Q: What does r²SCAN+rVV10 give for stillwellite-type barium borophosphate?
A: The density is 4.24 g/cm³, the energy above competing phases is -26 meV/atom and the cohesive energy is 6.22 eV/atom.

Q: What does r2SCAN meta-GGA give for trigonal WNi6Sb [P-3m1, no. 164]?
A: The density is 11.29 g/cm³, the energy above competing phases is 89 meV/atom, the cohesive energy is 4.82 eV/atom and the states at Fermi level is 0.90 per eV per atom.

Q: What does r²SCAN+rVV10 give for Zr6TaIn3C6Bi2 [Pm]?
A: The density is 8.23 g/cm³, the energy above competing phases is 15 meV/atom, the cohesive energy is 6.50 eV/atom and the states at Fermi level is 0.24 per eV per atom.

Task: estimate the r2SCAN meta-GGA result for monoclinic GaAlC2H6Te2 [P2, no. 3].
Answer: density 3.16 g/cm³, energy above competing phases 26 meV/atom and cohesive energy 3.64 eV/atom

Task: estimate the r2SCAN meta-GGA result for tetragonal BaAgCuSiSe4 [I-4, no. 82].
Answer: density 5.41 g/cm³, energy above competing phases 23 meV/atom and cohesive energy 3.86 eV/atom

Q: What does r²SCAN+D4 give for rhombohedral germanium(II) sulfide (GeS) [R-3m, no. 166]?
A: The density is 4.06 g/cm³ and the energy above competing phases is 40 meV/atom.
Experimentally, GeS (amorphous) has a density of 3.31 g/cm³.

Task: estimate the r2SCAN meta-GGA result for rhombohedral CdPtO3 [R-3, no. 148].
Answer: density 9.49 g/cm³, energy above competing phases 55 meV/atom and cohesive energy 3.95 eV/atom

Task: estimate the r2SCAN meta-GGA result for trigonal CaLa2Al3O9 [P-3c1, no. 165].
Answer: density 5.62 g/cm³, energy above competing phases 41 meV/atom, cohesive energy 6.45 eV/atom and states at Fermi level 0.33 per eV per atom